compound & case & functional & remark & forward intrinsic coercive field (maximum-slope estimate from the switching path) [MV/cm] & backward intrinsic coercive field (maximum-slope estimate from the switching path) [MV/cm] \\
\hline
polar orthorhombic (Pca21) Hf0.5Zr0.5O2 with Ce on 18.8% of the cation sites & fully relaxed, one Hf13Zr13Ce6O64 SQS, uniform switching through the tetragonal P4_2/nmc structure & LDA & the same calculation in r2SCAN+rVV10 missed its lab check; real films switch at far lower fields & 5.0 & 4.8 \\
polar Pca21 HfO2 containing 12.5 Al atoms per 100 cation sites and 3.12 compensating vacancies per 100 O sites (dopants successively filling adjacent cation sheets normal to [001]) & stress-free Hf28Al4O62 supercell, uniform polarization switching through the Pbcm phase, oxygen passing through the cation planes & r2SCAN+rVV10 & this method missed its lab check; real films switch at far lower fields & 14.5 & 14.5 \\
manganese-doped Hf0.5Zr0.5O2 in the polar Pca2_1 phase, Mn on 6.25% of cation sites with compensating V_O on 3.12% of O sites & at zero stress, one Hf15Zr15Mn2O62 SQS realization, spatially uniform switching, roles of polar and spacer layers exchanged & r2SCAN+rVV10 & this method missed its lab check; real films switch at far lower fields & 10.0 & 6.5 \\
wurtzite ZnO with Mg on 16.7% of the cation sites & (0001) film at +3% biaxial strain, one quasi-random Zn40Mg8O48 cell, uniform polarization reversal through the layered hexagonal structure & LDA & the same calculation in r2SCAN+rVV10 missed its lab check; real films switch at far lower fields & 13.4 & 13.4 \\
polar orthorhombic (Pca21) ZrO2 with Be on 3.12% of the cation sites and compensating vacancies on 1.56% of the O sites & stress-free, one quasi-random Zr31BeO63 cell, uniform polarization reversal with oxygen crossing the cation planes, through Pbcm & LDA & the same calculation in r2SCAN+rVV10 missed its lab check; real films switch at far lower fields & 23.1 & 12.9 \\
magnesium-doped HfO2 in the polar Pca2_1 phase, Mg on 3.12% of cation sites with compensating V_O on 1.56% of O sites & uniform switching through the tetragonal structure, (001) film, ε_biax = +1%, one quasirandom Hf31MgO63 cell & r2SCAN+rVV10 & this method missed its lab check; the tetragonal structure is distorted; real films switch at far lower fields & 16.5 & 13.8 \\
iron-doped Hf0.5Zr0.5O2 in the polar Pca2_1 phase, Fe on 12.5% of cation sites with compensating V_O on 3.12% of O sites & at zero stress, one Hf14Zr14Fe4O62 SQS realization, spatially uniform switching, roles of polar and spacer layers exchanged & LDA & the same calculation in r2SCAN+rVV10 missed its lab check; an electronic state is unsure; real films switch at far lower fields & 10.5 & 8.0 \\
polar orthorhombic (Pca21) Hf0.5Zr0.5O2 with Gd on 12.5% of the cation sites and Ta on 12.5% of the cation sites & zero stress, one Hf12Zr12Gd4Ta4O64 SQS supercell, coherent switching, oxygen moving across the cation planes, Pbcm pathway & LDA & the same calculation in r2SCAN+rVV10 missed its lab check; real films switch at far lower fields & 16.2 & 17.3 \\
lutetium-doped ZrO2 in the polar Pca2_1 phase, Lu on 12.5% of cation sites with compensating V_O on 3.12% of O sites & at zero stress, one Zr28Lu4O62 SQS realization, spatially uniform switching, roles of polar and spacer layers exchanged & r²SCAN & the same calculation in r2SCAN+rVV10 missed its lab check; real films switch at far lower fields & 6.8 & 3.1 \\
polar orthorhombic (Pca21) HfO2 with Ti on 12.5% of the cation sites & zero stress, one Hf28Ti4O64 SQS supercell, coherent switching, oxygen moving across the cation planes, Pbcm pathway & LDA & the same calculation in r2SCAN+rVV10 missed its lab check; real films switch at far lower fields & 16.7 & 16.6 \\
Sc-doped polar orthorhombic (Pca2_1) HfO2 with Sc on 6.25% of cation sites, compensating vacancies on 1.56% and uncompensated vacancies on 3.12% of the O sites & fully relaxed, one Hf30Sc2O61 SQS, uniform switching through the tetragonal P4_2/nmc structure & LDA & the same calculation in r2SCAN+rVV10 missed its lab check; real films switch at far lower fields & 15.5 & 12.8 \\
calcium-doped HfO2 in the polar Pca2_1 phase, Ca on 3.12% of cation sites with compensating V_O on 1.56% of O sites & (111) epitaxial film, biaxial strain of +3%, alloy modelled by one Hf31CaO63 SQS, spatially uniform switching where the spacer layers turn polar and the polar layers turn into spacers & r2SCAN+rVV10 & this method missed its lab check; another path to the same state is lower; real films switch at far lower fields & 11.4 & 10.6 \\
polar orthorhombic (space group No. 29) HfO2 with Sn on 3.12% of cation sites and uncompensated V_O on 1.56% of the O sublattice & at zero stress, one Hf31SnO63 SQS realization, spatially uniform switching, roles of polar and spacer layers exchanged & r2SCAN+rVV10 & this method missed its lab check; another path to the same state is lower; real films switch at far lower fields & 16.3 & 14.0 \\
gadolinium-doped ZrO2 in the polar Pca2_1 phase, Gd on 6.25% of cation sites with compensating V_O on 1.56% of O sites & uniform switching through the tetragonal structure, (111) film, ε_biax = +1%, one quasirandom Zr30Gd2O63 cell & LDA & the same calculation in r2SCAN+rVV10 missed its lab check; the tetragonal structure is distorted; real films switch at far lower fields & 8.2 & 7.8 \\
polar orthorhombic Hf0.5Zr0.5O2 (space group Pca2₁) & biaxially strained (+1%) (111) film, single Hf16Zr16O64 SQS, coherent polarization reversal, O-crossing path through Pbcm (cation planes traversed) & r2SCAN+rVV10 & this method missed its lab check; real films switch at far lower fields & 15.9 & 16.1 \\
polar orthorhombic (Pca21) HfO2 with Y on 3.12% of the cation sites and Ta on 3.12% of the cation sites & zero stress, one Hf30YTaO64 SQS supercell, coherent switching, oxygen moving across the cation planes, Pbcm pathway & r2SCAN+rVV10 & this method missed its lab check; real films switch at far lower fields & 18.4 & 19.0 \\
scandium-doped Hf0.5Zr0.5O2 in the polar Pca2_1 phase, Sc on 6.25% of cation sites with compensating V_O on 1.56% of O sites & uniform switching through the tetragonal structure, (111) film, ε_biax = -1%, one quasirandom Hf15Zr15Sc2O63 cell & r2SCAN+rVV10 & this method missed its lab check; real films switch at far lower fields & 11.7 & 10.8 \\
polar orthorhombic (Pca21) HfO2 with Ce on 6.25% of the cation sites & (001) epitaxial film, biaxial strain of 0%, alloy modelled by one Hf30Ce2O64 SQS, spatially uniform switching where the spacer layers turn polar and the polar layers turn into spacers & r2SCAN+rVV10 & this method missed its lab check; real films switch at far lower fields & 16.7 & 16.7 \\
ZrO2 in the polar orthorhombic Pca2_1 structure with Ce replacing 6.25% of the cations, the dopants filling adjacent (001) cation planes of the polar phase in turn & stress-free Zr30Ce2O64 supercell, uniform polarization switching through the Pbcm phase, oxygen passing through the cation planes & r2SCAN+rVV10 & this method missed its lab check; real films switch at far lower fields & 13.0 & 13.0 \\
wurtzite-structure AlN with 50% of its cation sites occupied by Er & fully relaxed, one Al24Er24N48 SQS, uniform switching through the layered hexagonal (P6_3/mmc) structure & LDA & the same calculation in r2SCAN+rVV10 missed its lab check; real films switch at far lower fields & 11.4 & 11.7 \\
wurtzite-structure AlN with 4.17% of its cation sites occupied by B & (0001) film, -3% biaxial strain, Al46B2N48 SQS cell, homogeneous polarization switching via the h-BN-like structure & r²SCAN & the same calculation in r2SCAN+rVV10 missed its lab check; real films switch at far lower fields & 54.7 & 54.7 \\
aluminum-doped ZrO2 in the polar Pca2_1 phase, Al on 6.25% of cation sites with compensating V_O on 1.56% of O sites & biaxially strained (+1%) (001) film, single Zr30Al2O63 SQS, coherent polarization reversal, O-crossing path through Pbcm (cation planes traversed) & GGA-PBEsol & the same calculation in r2SCAN+rVV10 missed its lab check; real films switch at far lower fields & 16.7 & 13.4 \\
polar orthorhombic (Pca21) ZrO2 with In on 6.25% of the cation sites and Nb on 6.25% of the cation sites & zero stress, one Zr28In2Nb2O64 SQS supercell, coherent switching, oxygen moving across the cation planes, Pbcm pathway & r2SCAN+rVV10 & this method missed its lab check; real films switch at far lower fields & 13.4 & 13.2 \\
polar Pca21 ZrO2 containing 6.25 Y atoms per 100 cation sites and 1.56 compensating vacancies per 100 O sites (dopants successively filling adjacent cation sheets normal to [001]) & stress: 0, cell: Zr30Y2O63, polarization switching: homogeneous, path: via tetragonal & LDA & the same calculation in r2SCAN+rVV10 missed its lab check; real films switch at far lower fields & 7.8 & 6.6 \\